First-principles data

beta-AlCo(110) surface, 14.1 Å thick film by GGA-PBE → mean NN distance 2.441 angstrom, distance between the top and bottom atomic planes of the slab 12.31 angstrom, shortest interatomic distance 2.396 angstrom
vacancy-ordered double perovskite PtK₂Br₆(111) surface [Fm3̄m], 6.1 Å thick film by GGA-PBE → mean NN distance 2.709 angstrom, distance between the top and bottom atomic planes of the slab 2.917 angstrom, shortest interatomic distance 2.507 angstrom
TiWO₄(100) surface [I4̄m2], 5.8 Å thick film by DFT-LDA → mean NN distance 1.863 angstrom, distance between the top and bottom atomic planes of the slab 5.720 angstrom, shortest interatomic distance 1.765 angstrom
Fe2CoNi [P4/mmm], (110) surface, 8.1 Å film by GGA-PBEsol → mean NN distance 2.375 angstrom, distance between the top and bottom atomic planes of the slab 6.282 angstrom, shortest interatomic distance 2.352 angstrom
Pb₂PF(112̄0) surface [R3̄m], 6.2 Å thick film by GGA-PBE → mean NN distance 2.642 angstrom, distance between the top and bottom atomic planes of the slab 4.297 angstrom, shortest interatomic distance 2.480 angstrom
Sc₂YN₃(110) surface [I4/mmm], 4.6 Å thick film by GGA-PBEsol → mean NN distance 2.152 angstrom, distance between the top and bottom atomic planes of the slab 2.436 angstrom, shortest interatomic distance 2.076 angstrom
Bi₂ZnSe₄ [R3̄m], two-dimensional crystal, 2 layers thick by PBE+D3(BJ) → mean NN distance 2.777 angstrom, vertical distance between the top and bottom atoms 22.53 angstrom, average spacing between adjacent layers 12.55 angstrom
NiPdSi(101̄0) surface [P6̄2m], 21.1 Å thick film by GGA-PBEsol → mean NN distance 2.341 angstrom, distance between the top and bottom atomic planes of the slab 19.72 angstrom, shortest interatomic distance 2.266 angstrom
In₂PSb(112̄0) surface [P3m1], 4.4 Å thick film by GGA-PBE → mean NN distance 2.594 angstrom, distance between the top and bottom atomic planes of the slab 3.211 angstrom, shortest interatomic distance 2.517 angstrom
hexagonal La₂O₃(0001) surface, 6.0 Å thick film by GGA-PBEsol → mean NN distance 2.409 angstrom, distance between the top and bottom atomic planes of the slab 4.158 angstrom, shortest interatomic distance 2.337 angstrom
BiTlTe₂, (112̄0) thin film, ca. 11 Å thick, outermost bismuth exchanged for scandium by GGA-PBEsol → mean NN distance 3.003 angstrom, vertical distance between the top and bottom atoms 9.124 angstrom, nearest-neighbour separation between a substitutional atom and the host film 2.792 angstrom
GaAlPSb [R3m], (11-20) surface, 8.2 Å film by GGA-PBEsol → mean NN distance 2.428 angstrom, distance between the top and bottom atomic planes of the slab 7.289 angstrom, shortest interatomic distance 2.341 angstrom
Cu2O [Pn-3m], (111) surface, 9.8 Å film by GGA-PBEsol → mean NN distance 1.829 angstrom, distance between the top and bottom atomic planes of the slab 8.681 angstrom, shortest interatomic distance 1.806 angstrom
BP [P-6m2], sheet, 1 layer by rev-vdW-DF2 → mean NN distance 1.855 angstrom, vertical distance between the top and bottom atoms 0.000 angstrom, unit-cell edge length a 3.212 angstrom
W3Mo2 [C2/m], (001) surface, 10.0 Å film by GGA-PBEsol → mean NN distance 2.638 angstrom, distance between the top and bottom atomic planes of the slab 8.564 angstrom, shortest interatomic distance 2.581 angstrom
HgBe₃S₂Se₂(112̄0) surface [R3m], 7.3 Å thick film by GGA-PBEsol → mean NN distance 2.157 angstrom, distance between the top and bottom atomic planes of the slab 7.039 angstrom, shortest interatomic distance 2.020 angstrom
Ti2NCl [P-6m2], (11-20) surface, 9.0 Å film by GGA-PBE → mean NN distance 2.172 angstrom, distance between the top and bottom atomic planes of the slab 8.856 angstrom, shortest interatomic distance 1.971 angstrom
Al₂GaCaAs(112̄0) surface [P3m1], 6.3 Å thick film by GGA-PBE → mean NN distance 2.683 angstrom, distance between the top and bottom atomic planes of the slab 5.079 angstrom, shortest interatomic distance 2.548 angstrom
stishovite (SiO2) [P42/mnm], (001) surface, 4.0 Å film by GGA-PBEsol → mean NN distance 1.659 angstrom, distance between the top and bottom atomic planes of the slab 2.946 angstrom, shortest interatomic distance 1.632 angstrom
Ir4ZnAlB4 [C2/m], (110) surface, 5.7 Å film by GGA-PBEsol → mean NN distance 2.135 angstrom, distance between the top and bottom atomic planes of the slab 5.026 angstrom, shortest interatomic distance 1.974 angstrom
NaCl-type RbBr(110) surface, 19.4 Å thick film by GGA-PBEsol → mean NN distance 3.376 angstrom, distance between the top and bottom atomic planes of the slab 16.86 angstrom, shortest interatomic distance 3.324 angstrom
AlYO₃(112̄0) surface [R3̄c], 7.9 Å thick film by GGA-PBEsol → mean NN distance 1.926 angstrom, distance between the top and bottom atomic planes of the slab 7.127 angstrom, shortest interatomic distance 1.819 angstrom
D019 Fe3Ge [P63/mmc], (0001) surface, 4.2 Å film by GGA-PBEsol → mean NN distance 2.449 angstrom, distance between the top and bottom atomic planes of the slab 2.540 angstrom, shortest interatomic distance 2.412 angstrom
hexagonal close-packed Ti(0001) surface, 13.9 Å thick film by GGA-PBE → mean NN distance 2.779 angstrom, distance between the top and bottom atomic planes of the slab 11.40 angstrom, shortest interatomic distance 2.746 angstrom
TlSe-type TlInTe₂(101) surface, 10.8 Å thick film by GGA-PBEsol (remark: doubtful: the cells may differ in a second way, such as a distortion that only some of them made, so their differences needn't come from the stated change) → mean NN distance 2.889 angstrom, distance between the top and bottom atomic planes of the slab 9.221 angstrom, shortest interatomic distance 2.651 angstrom
WSSe [R3m], two-dimensional crystal, 1-layer-thick film by PBE+D3(BJ) → mean NN distance 2.456 angstrom, vertical distance between the top and bottom atoms 3.264 angstrom, unit-cell edge length a 3.222 angstrom
WTe₂ [Pmn2₁], two-dimensional crystal, 1-layer-thick film by PBE+D3(BJ) → mean NN distance 2.749 angstrom, vertical distance between the top and bottom atoms 4.197 angstrom, unit-cell edge length a 3.452 angstrom, unit-cell edge length b 6.265 angstrom
Ge2Sb2Se5 [P-3m1], sheet, 1 layer by r²SCAN+rVV10 → mean NN distance 2.788 angstrom, vertical distance between the top and bottom atoms 13.34 angstrom, unit-cell edge length a 3.990 angstrom
Ta [Im-3m], (110) surface, 20.9 Å film by GGA-PBEsol → mean NN distance 2.808 angstrom, distance between the top and bottom atomic planes of the slab 18.39 angstrom, shortest interatomic distance 2.764 angstrom
TiHfS₄ [P2/m], two-dimensional crystal, 1-layer-thick film by PBE+D3(BJ) → mean NN distance 2.455 angstrom, vertical distance between the top and bottom atoms 2.918 angstrom, unit-cell edge length a 3.503 angstrom, unit-cell edge length b 6.057 angstrom
InSc₂Y₃N₆, (010) thin film, film thickness ca. 7 Å, Miller indices {110} in the underlying tetragonal lattice, Ga substitution at the outermost Y positions by GGA-PBE → mean NN distance 2.228 angstrom, vertical distance between the top and bottom atoms 4.615 angstrom, nearest-neighbour separation between a substitutional atom and the host film 2.138 angstrom
TaNbW2Mo2 [Amm2], (010) surface, 9.0 Å film by GGA-PBEsol → mean NN distance 2.705 angstrom, distance between the top and bottom atomic planes of the slab 6.868 angstrom, shortest interatomic distance 2.664 angstrom